Calculated properties

We ran r2SCAN on the (310) cubic antiperovskite BrK3O surface and found that its E_surf is 0.32 J/m².

When the (011) Al2Co3Sn2 surface (Immm, No. 71) is calculated with r2SCAN, the E_surf is 1.60 J/m².